formula; theory; remark; result
CuGaTe₂(103) (I4̄2d) grown on CuAlTe₂(103) (I4̄2d), coincidence cell 2; r²SCAN+rVV10 with dielectric-dependent hybrid r²SCAN band edges; not checked against measurements; "valence offset (film less substrate) 0.34 eV; conduction offset (film less substrate) -0.76 eV"
La₂Si₂O₇(011) (P2₁/c)/single-layer WS₂; r²SCAN+rVV10; this method missed its lab check; electronic permittivity of the film along the normal 3.26
RhIn deposited on β-Ga₂O₃(2̄01); r²SCAN; -; interface energy 1.18 J/m²
amorphous B₂O₃–SiGe interface; r²SCAN; "a learned potential made the glass; this method failed its lab check"; "insulator density 1.553 g/cm³; insulator's optical permittivity 1.930"